Computed values

SrSb2 (P21/m) by HSE06 with spin-orbit coupling → Eg (HSE06+SOC) 0.07 eV, E_inv (HSE06, negative for inverted bands) -0.70 eV
Sb3Te2S (P-3m1) by HSE06 with spin-orbit coupling → Eg (HSE06+SOC) 0.09 eV, E_inv (HSE06, negative for inverted bands) -0.32 eV
LaBi3Te6 (P2_1/m) by HSE06 with spin-orbit coupling → Eg (HSE06+SOC) 0.21 eV, E_inv (HSE06, negative for inverted bands) 0.40 eV